crystal & symmetry & system & theory & calculated band gap [eV] \\
\hline
GeC & Imm2 & on the lattice of SiC & r2SCAN+rVV10 & 0.00 \\
CaV4O10 & Pmm2 & spins ferromagnetic & DFT-PBEsol & 0.00 \\
C24H10F24N10Co2 & P-1 & - & DD-r2SCANH & 6.43 \\
InSH & Pm & uniaxial strain ∥ [001]: -1% & HSE06+D3 & 2.68 \\
Li$_{6}$UO$_{6}$ (lithium uranium oxide) & R$\bar{3}$m & - & DD-RSH-CAM & 6.58 \\
BaY2Se3 & P-3m1 & C2/m order & hybrid DFT (HSE06) & 0.00 \\
C$_{16}$H$_{8}$O$_{3}$ & P2$_{1}$2$_{1}$2$_{1}$ & - & PBE0-1/3 & 5.05 \\
Mg$_{2}$ScNbO$_{6}$ (magnesium scandium niobium oxide) & Fm$\bar{3}$m & - & LAK & 1.70 \\